First-principles data

C6H17BClN (P2_1, monoclinic) was studied in r²SCAN+rVV10, where its number of 2p electrons per nitrogen atom in filled states equals 3.4, its occupied N 2p band center relative to the valence band maximum equals -5.50 eV, its number of 3p electrons per chlorine atom in filled states equals 5.4 and its occupied Cl 3p band center relative to the valence band maximum equals -1.35 eV.